Computed values

At the r2SCAN meta-GGA level, Pt3Zr [Pm-3m, No. 221] (fixed LaPt3 cell) shows a mean distance to the nearest neighbour of 2.980 Å and a mean distance from the Zr site to its 12 nearest neighbours of 2.980 Å. According to DFT (PBEsol), AlRuCo3Ti3 [C2221, No. 20] (shear strain of +6.75% between the [100] and [010] directions) has a net magnetic moment of 0.19 μB per atom. At the PET-OMat-S (machine-learned potential) level, Ba8Cu3Au3Zn2 [Fmm2] (Fmm2 order with 25% unlike pairs) shows an energy relative to the Fmm2 order with 100% unlike pairs of 0.145 meV/atom. According to DFT (PBEsol), M'-YTaO4 [P2/c] has a lowest optical phonon at the zone centre (negative if imaginary) of 119.7 cm⁻¹, a mean electronic relative permittivity of 4.723 and a long-wavelength refractive index (mean over directions) of 2.173. According to PET-OMat-S+D3(BJ) (machine-learned potential), C9H5F3MoO3 [P1, No. 1] (P = 8 GPa) has a lowest optical phonon at the zone centre (negative if imaginary) of 64.35 cm⁻¹. According to r2SCAN+D3(BJ), C8H4N2Se2 [P21/c, No. 14] has a volume of 12.3 Å³ per atom. At the LAK level, SrHg2InBi [C2/m] (+1% biaxial strain in the (010) plane) (remark: doubtful) shows a density of states within about 0.2 eV of the Fermi level of 0.199 states/eV per atom. According to PET-OMat-S (machine-learned potential), YCo2B2 [I4/mmm] has a formation energy of -0.57 eV per atom. According to DFT-LDA, SnFe3S2 [P63/mmc, No. 194] has a theoretical band gap of 0.00 eV. According to r2SCAN meta-GGA, InGaAl4Bi2Sb4 [Cm] has a hole mass (harmonic mean over directions) of 0.083 m_e. At the r2SCAN meta-GGA level, Zn3MgCsAs3 [Pmm2, No. 25] (fixed CsCdZn3As3 cell) shows a median energy of the optical transitions of 3.932 eV. According to SevenNet-l3i5 (machine-learned potential), Sn2ZnO2Cl2 [C2/m] has a shear modulus (Hill average) of 9.84 GPa, a Young's modulus (Hill average) of 25.41 GPa, a Poisson's ratio (Hill average) of 0.291, a longitudinal speed of sound in a polycrystal of 2.703 km/s, a transverse speed of sound in a polycrystal of 1.467 km/s and an elastic Debye temperature of 176.5 K. According to HSE06 hybrid DFT, Rb4O8ICl3 [Imm2, No. 44] (uniaxially strained by +2% along [010], zero transverse strain) has a theoretical smallest direct gap of 3.138 eV. At the HSE06+D3 level, LiYBr4 [P2/m] shows a theoretical smallest direct gap of 4.322 eV. According to DFT (PBEsol), CuGeF6 [P-1, No. 2] has a volume of 11.9 Å³ per atom. According to r2SCAN+SOC, IrMnO4 [P2/m, No. 10] (-2% equibiaxial strain in (100)) (remark: doubtful) has a density of states within about 0.2 eV of the Fermi level of 0.291 states/eV per atom, a largest spin moment on one atom of 2.942 μB and a largest orbital moment on one atom, in size of 0.272 μB.